Simulation summary

| compound | space group | functional | mixing energy relative to PbTe and SnTe in the Fm-3m structure [meV per atom] |
|---|---|---|---|
| tin lead telluride Sn<sub>3</sub>PbTe<sub>4</sub> | Pm-3m | WC | 4.697 |
| tin lead telluride SnPb<sub>3</sub>Te<sub>4</sub> | Pm-3m | r²SCAN | 5.294 |